Task: estimate the DD-r²SCANH result for C6H3F5O3Se (P-1) (at p = 0.5 GPa).
Answer: computed band gap Eg 6.59 eV

Task: estimate the HSE06 result for Nb4MoSi3C8 (P3m1) (-1.6% isotropic strain within the (0001) plane).
Answer: density of states N(E) averaged over approximately EF ± 0.4 eV 0.334 states/eV per atom

Task: estimate the HSE06 result for Zn2HfSiO6 (R3).
Answer: computed minimum direct energy gap 5.271 eV

Task: estimate the MACE-MPA-0 (machine-learned potential) result for NbCo2Sb (Fm-3m).
Answer: frequency of the lowest Γ-point optical mode (negative values denote imaginary frequencies) -78.15 cm^-1

Task: estimate the LDA result for Sn7Si (P-4m2) (remark: doubtful: it includes the strain energy of another functional's geometry).
Answer: E_f 0.06 eV per atom

Q: What does MACE-MPA-0 (machine-learned potential) give for Heusler TiCu2Al (+2.4% isotropic strain within the (111) plane)?
A: The strain energy is 15.21 meV per atom and the average in-plane stress (tensile positive) is 7.067 GPa.

Q: What does PET-MAD-S 1.6 (machine-learned potential) give for Ta5CoRu5Pt (Imm2) (+4.5% shear deformation between [010] and [001])?
A: The strain energy is 9.775 meV per atom and the shear component of the stress tensor is 4.598 GPa.

Task: estimate the evGW0@r²SCAN result for zinc hexafluorotitanate (Fm-3m) (at p = 16 GPa).
Answer: computed minimum direct energy gap 10.08 eV

Q: What does PET-OMat-S (machine-learned potential) give for YPdAs2 (P4/nmm)?
A: The GH is 40.81 GPa, the Young's modulus E in the Hill approximation is 105.7 GPa, the elastic stiffness c11 is 131.2 GPa, the elastic stiffness c12 is 55.93 GPa, the elastic stiffness c13 is 70.12 GPa and the elastic stiffness c33 is 117.1 GPa.

Task: estimate the PBEsol+SOC result for Ir2Ni (P-3m1) (+1.5% biaxial strain in the (11-20) plane, other dimensions held).
Answer: density of states N(E) averaged over approximately EF ± 0.2 eV 1.408 states/eV per atom and Fermi-surface average of vF 3.433 10⁵ m/s

Q: What does PBEsol give for NiBiNO (P4/nmm) (at p = 12 GPa)?
A: The volume per atom is 12.0 Å³/atom.

Task: estimate the PET-OMat-S (machine-learned potential) result for In2SSe2 (I4_1md) (at p = 2 GPa).
Answer: volume per atom 31.8 Å³/atom

Q: What does r²SCAN+D3(BJ) give for C2N4O4Se3 (C2/c) (at the lattice parameters of C2N4O4S3)?
A: The ⟨dNN⟩ is 1.441 Å and the mean distance d_avg of the 2 nearest atoms from the Se site is 1.778 Å.

Q: What does vdW-DF-cx give for RnF3 (P2_1/c) (remark: doubtful: it includes the strain energy of another functional's geometry)?
A: The E_f is -0.98 eV per atom.

Q: What does rev-vdW-DF2 give for B2PN (Amm2) (remark: without LO-TO splitting)?
A: The highest optical phonon frequency at Γ is 1235 cm^-1.

Q: What does GW (G0W0@PBEsol) give for InGa3Al2N6 (C222) (-1% isotropic strain within the (001) plane)?
A: The computed minimum direct energy gap is 2.984 eV.

Q: What does PET-OMat-S (machine-learned potential) give for Sc7Pd2Te2 (Imm2)?
A: The frequency of the lowest Γ-point optical mode (negative values denote imaginary frequencies) is 66.85 cm^-1.

Task: estimate the HSE06+BSE result for gallium oxybromide (Pmmn).
Answer: refractive index at 589 nm including excitonic effects 2.184

Task: estimate the r²SCAN result for La8As4Sb3P (I4/mmm) (uniaxial strain ∥ [001]: +4.5%, transverse dimensions constant).
Answer: strain energy 24.15 meV per atom and uniaxial stress σ (positive in tension) 4.992 GPa

Q: What does PBEsol give for TiAuAl (P6_3/mmc) (-1.5% isotropic strain within the (10-10) plane)?
A: The volume per atom is 15.7 Å³/atom.

Q: What does PBEsol give for NiTiO3 (R-3)?
A: The largest local magnetic moment (spin contribution) is 1.511 μB and the configurational energy relative to the ordered R32 structure containing 88% unlike pairs is -18.57 meV per atom.
In experiments on NiTiO3 (trigonal, R-3), the ordered moment is 2.2 μB (for Ni, 4.2 K).

Q: What does HSE06 give for Na2PtC6N6 (P-31m) (+1.5% biaxial strain in the (0001) plane, other dimensions held) (remark: doubtful)?
A: The hole eff. mass (directional harmonic avg.) is 3.926 mₑ.

Q: What does HSE06 give for Pb2Mg6Se4Te3S (Fmm2)?
A: The computed band gap Eg is 1.88 eV.

Task: estimate the LDA result for Li7Cu (C2/m).
Answer: computed band gap Eg 0.00 eV